{"compound": "amorphous Si32.5Ca9.2O26.8N31.5", "method": "r²SCAN with HSE06's shift", "remark": "a learned potential made the glass", "calculated Tauc bandgap Eg [eV]": 5.05, "index of refraction (n) for 633 nm light": 1.824}
{"compound": "amorphous Al34.1Lu7.2Zr3.6O27.6N27.6", "method": "r²SCAN with HSE06's shift", "remark": "a learned potential made the glass", "calculated Tauc bandgap Eg [eV]": 3.93, "index of refraction (n) for 633 nm light": 2.029}
{"compound": "amorphous Hf78Zr12Si10 oxynitride with 21% N", "method": "r²SCAN with HSE06's shift", "remark": "a learned potential made the glass", "calculated Tauc bandgap Eg [eV]": 4.11, "index of refraction (n) for 633 nm light": 2.214}
{"compound": "amorphous Hf26.7Sr9.9O63.4", "method": "r²SCAN with HSE06's shift", "remark": "a learned potential made the glass", "calculated Tauc bandgap Eg [eV]": 5.46, "index of refraction (n) for 633 nm light": 2.002}
{"compound": "amorphous Al75P25 oxide", "method": "r²SCAN with HSE06's shift", "remark": "a learned potential made the glass", "calculated Tauc bandgap Eg [eV]": 6.36, "index of refraction (n) for 633 nm light": 1.612}
{"compound": "amorphous Hf14Zr10.9La10.2O65", "method": "r²SCAN with HSE06's shift", "remark": "a learned potential made the glass", "calculated Tauc bandgap Eg [eV]": 5.37, "index of refraction (n) for 633 nm light": 2.103}
{"compound": "melt-quenched amorphous SiO₂/SrO-doped ZrO₂ (11 mol% SiO₂ and 5 mol% SrO)", "method": "r²SCAN with HSE06's shift", "remark": "a learned potential made the glass", "calculated Tauc bandgap Eg [eV]": 5.24, "index of refraction (n) for 633 nm light": 2.090}
{"compound": "amorphous Si28.8Sr6.8O64.4", "method": "r²SCAN with HSE06's shift", "remark": "a learned potential made the glass", "calculated Tauc bandgap Eg [eV]": 6.53, "index of refraction (n) for 633 nm light": 1.539}
{"compound": "amorphous Ge16.7Si16.7O66.7", "method": "r²SCAN with HSE06's shift", "remark": "a learned potential made the glass", "calculated Tauc bandgap Eg [eV]": 5.57, "index of refraction (n) for 633 nm light": 1.536}
{"compound": "amorphous Hf14.2Al13.8Zr11.4O37.5N23", "method": "r²SCAN with HSE06's shift", "remark": "a learned potential made the glass", "calculated Tauc bandgap Eg [eV]": 3.69, "index of refraction (n) for 633 nm light": 2.277}
{"compound": "amorphous In24.5Si5.1Sn4.4W2.6O63.4", "method": "r²SCAN with HSE06's shift", "remark": "a learned potential made the glass", "calculated Tauc bandgap Eg [eV]": 2.97, "index of refraction (n) for 633 nm light": 2.009}
{"compound": "amorphous Zr31.3Al7.8O34.1N26.8", "method": "r²SCAN with HSE06's shift", "remark": "a learned potential made the glass", "calculated Tauc bandgap Eg [eV]": 3.16, "index of refraction (n) for 633 nm light": 2.444}
{"compound": "amorphous Ti16.9Ta11.8Al3.2O68.1", "method": "r²SCAN with HSE06's shift", "remark": "a learned potential made the glass", "calculated Tauc bandgap Eg [eV]": 4.20, "index of refraction (n) for 633 nm light": 2.212}
{"compound": "amorphous Al63Si37 oxide", "method": "r²SCAN with HSE06's shift", "remark": "a learned potential made the glass", "calculated Tauc bandgap Eg [eV]": 6.09, "index of refraction (n) for 633 nm light": 1.607}
{"compound": "amorphous Al17.1Sr13.9Ti6.5Hf3.3O59.2", "method": "r²SCAN with HSE06's shift", "remark": "a learned potential made the glass", "calculated Tauc bandgap Eg [eV]": 4.83, "index of refraction (n) for 633 nm light": 1.805}
{"compound": "amorphous Si31B4.3Al3.5O36.1N25.1", "method": "r²SCAN with HSE06's shift", "remark": "a learned potential made the glass", "calculated Tauc bandgap Eg [eV]": 5.14, "index of refraction (n) for 633 nm light": 1.700}
{"compound": "amorphous Sn24.8Zr5.2Zn4.9O65", "method": "r²SCAN with HSE06's shift", "remark": "a learned potential made the glass", "calculated Tauc bandgap Eg [eV]": 2.75, "index of refraction (n) for 633 nm light": 2.076}
{"compound": "amorphous Ge23P9Se68", "method": "r²SCAN with HSE06's shift", "remark": "a learned potential made the glass; this method failed a lab check: Tauc gap, between like materials", "calculated Tauc bandgap Eg [eV]": 1.72}
{"compound": "amorphous germanium-arsenic-tellurium-sulfur (40 at.% Ge, 13 at.% As, 16 at.% Te and 31 at.% S)", "method": "r²SCAN with HSE06's shift", "remark": "a learned potential made the glass; this method failed a lab check: Tauc gap, between like materials", "calculated Tauc bandgap Eg [eV]": 0.679}
{"compound": "amorphous Hf18.6La14.5Si4.1O54.7N8.2", "method": "r²SCAN with HSE06's shift", "remark": "a learned potential made the glass", "calculated Tauc bandgap Eg [eV]": 4.20, "index of refraction (n) for 633 nm light": 2.102}
{"compound": "amorphous Ta35Ti7Te58 oxide", "method": "r²SCAN with HSE06's shift", "remark": "a learned potential made the glass", "calculated Tauc bandgap Eg [eV]": 3.74, "index of refraction (n) for 633 nm light": 2.163}
{"compound": "amorphous Hf16.7Si11.3Zr5.3O66.7", "method": "r²SCAN with HSE06's shift", "remark": "a learned potential made the glass", "calculated Tauc bandgap Eg [eV]": 5.67, "index of refraction (n) for 633 nm light": 1.886}
{"compound": "amorphous Si62B38 oxynitride with 37% N", "method": "r²SCAN with HSE06's shift", "remark": "a learned potential made the glass", "calculated Tauc bandgap Eg [eV]": 5.39, "index of refraction (n) for 633 nm light": 1.654}
{"compound": "amorphous Si28.9Sr9.6O49.8N11.7", "method": "r²SCAN with HSE06's shift", "remark": "a learned potential made the glass", "calculated Tauc bandgap Eg [eV]": 5.56, "index of refraction (n) for 633 nm light": 1.643}